formula	symmetry	system	method	remark	ΔEf [eV]
rhombohedral Lu2FeAl3	R-3m, No. 166	point defect Vac_Al×, 24 atoms per supercell, pure elements as reference	PBE	-	2.2
rhombohedral ordered MgSn0.5Ge0.5O3	R3, No. 146	point defect Vac_Mg× (site 1 of 2), 40 atoms per supercell, pure elements as reference	RPBE	doubtful: it includes the strain energy of another functional's geometry	8.2
trigonal ordered Cd0.5Zn0.5S	P3m1, No. 156	point defect Vac_S× (next to 1 Cd and 3 Zn), 32 atoms per supercell, pure elements as reference	PBEsol	-	3.3
CdZn5Se5Te	Cm	neutral Zn vacancy (site 3 of 5), 36-atom cell, from the pure elements	SevenNet-0 (machine-learned potential)	-	2.1
monoclinic ScInSi2O7	C2, No. 5	point defect Vac_Si×, 33 atoms per supercell, pure elements as reference	MACE-MPA-0 (machine-learned potential)	-	14.1
monoclinic GaScO3	Cm, No. 8	point defect Ga_Sc× (6-fold site), 30 atoms per supercell, pure elements as reference	PBE	-	4.4
trigonal ordered Sn0.25Si0.25Ge0.5	P3m1, No. 156	point defect Si_i×, 36 atoms per supercell, pure elements as reference	LDA	doubtful: it includes the strain energy of another functional's geometry	2.3
ZrTa2HfN2	P4mm	neutral Ta-on-Hf antisite, 24-atom cell, from the pure elements	r2SCAN	doubtful: it includes the strain energy of another functional's geometry	0.3
galena (lead sulfide)	-	point defect Vac_S×, 32-atom supercell, Pb-rich conditions	MACE-MPA-0 (machine-learned potential)	-	1.0
trigonal TaTi3N4	P-3m1, No. 164	point defect Ta_Ti× (site 1 of 2), 32 atoms per supercell, pure elements as reference	optB88-vdW	doubtful: it includes the strain energy of another functional's geometry	0.8
monoclinic Ta2Nb4AsP5	Cm, No. 8	point defect Vac_P× (site 2 of 5), 36 atoms per supercell, pure elements as reference	PET-OMat-S (machine-learned potential)	-	4.1
monoclinic ordered W0.5Mo0.5Se1.25Te0.75	Cm, No. 8	point defect Te_Se× (site 1 of 5), 24 atoms per supercell, pure elements as reference	SevenNet-l3i5 (machine-learned potential)	doubtful: it includes the strain energy of another functional's geometry	0.8
Na2HgO2	I4/mmm	neutral Na-on-Hg antisite, 25-atom cell, from the pure elements	SevenNet-l3i5+D3(BJ) (machine-learned potential)	-	0.2
rhombohedral ordered Sn0.25Ge0.75	R3m, No. 160	point defect Ge_i×, 28-atom supercell, Ge-rich conditions	PBE	doubtful: it includes the strain energy of another functional's geometry	3.0
orthorhombic hafnium germanate (HfGeO4)	Cmmm, No. 65	point defect Vac_Hf×, biaxially strained by -0.8% in the (010) plane (ordered-cell indices), supercell of 24 atoms, chemical potentials of the pure elements	MACE-MPA-0 (machine-learned potential)	-	15.0
orthorhombic Mo3ReS8	Pmm2, No. 25	point defect Mo_i×, 24 atoms per supercell, pure elements as reference	PBE+rVV10L	doubtful: it includes the strain energy of another functional's geometry	1.9
TaMoN2	P3	neutral Ta vacancy (6-fold site), 36-atom cell, from the pure elements	PBEsol	-	1.3
millerite (NiS)	R3m	neutral S vacancy, 30-atom cell, Ni-rich	SevenNet-l3i5 (machine-learned potential)	-	0.4
HfZrSi2O8	I-4	neutral Zr vacancy, 60-atom cell, from the pure elements	PET-OMat-S (machine-learned potential)	-	15.9
wurtzite magnesium telluride	-	point defect Vac_Mg×, Mg-rich chemical potentials, 36 atoms per supercell, biaxial ε∥ = -0.75% in (0001)	PBEsol+D3	doubtful: it includes the strain energy of another functional's geometry	4.2
trigonal Si3Ge2Sn	P3m1, No. 156	point defect Vac_Sn×, 24 atoms per supercell, pure elements as reference	PET-MAD-S 1.6 (machine-learned potential)	-	2.2
WCrS4	P-6m2	neutral S vacancy (next to 3 Cr), 24-atom cell, from the pure elements	PBE	doubtful: it includes the strain energy of another functional's geometry	2.0
rhombohedral In2CN	R-3m, No. 166	point defect Vac_C×, 28 atoms per supercell, pure elements as reference	r2SCAN	-	-3.3
tetragonal tin dioxide (SnO2)	P4_2/nmc, No. 137	point defect Sn_i×, 24-atom supercell, Sn-rich conditions	SevenNet-0 (machine-learned potential)	-	6.5
rhombohedral GeBi2Te4	R-3m, No. 166	point defect Ge_Te× (3-fold site), 28 atoms per supercell, pure elements as reference	LDA	doubtful: it includes the strain energy of another functional's geometry	1.7
rhombohedral ordered CoGe0.25Si0.75	R3, No. 146	point defect Vac_Co× (next to 6 Co, 1 Ge and 6 Si), 32 atoms per supercell, pure elements as reference	PBE	doubtful: it includes the strain energy of another functional's geometry	1.2
BiSb3Se4Te2	-	point defect Vac_Se× (site 2 of 4) in a sheet, 20 atoms per supercell, pure elements as reference	rev-vdW-DF2	doubtful: it includes the strain energy of another functional's geometry	1.3
spinel CdAl2O4	Fd-3m	neutral Al vacancy, 28-atom cell, from the pure elements	SevenNet-0+D3(BJ) (machine-learned potential)	-	10.9
tetradymite-type Sb2SeTe2	-	point defect Vac_Te×, 35 atoms per supercell, pure elements as reference	MACE-MPA-0+D3(BJ) (machine-learned potential)	-	1.4
SrSnP	P4/nmm	neutral P vacancy, 24-atom cell, from the pure elements	SCAN	doubtful: it includes the strain energy of another functional's geometry	1.3
monoclinic ordered Zr0.75Ti0.25PtSi	Pm, No. 6	point defect Ti_Zr× (next to 6 Pt, 5 Si, 2 Ti and 2 Zr), 24 atoms per supercell, pure elements as reference	PET-MAD-S 1.6 (machine-learned potential)	-	0.5
orthorhombic ordered In0.5Al0.5P0.5Sb0.5	Pmm2, No. 25	point defect In_Al×, 32 atoms per supercell, pure elements as reference	PET-OMat-S (machine-learned potential)	-	0.4